Ba2Pt4Sn3Y (space group P-4m2) by DFT-r2SCAN → plasma energy ħω_p 3.36 eV, square root of the mean-square Fermi velocity 4.86 ×10⁵ m/s, ρ·λ 22.3 ×10⁻¹⁶ Ω m², minimum plasma frequency 2.27 eV, largest intraband plasma frequency 3.79 eV, ρλ product along the best axis 17.5 ×10⁻¹⁶ Ω m²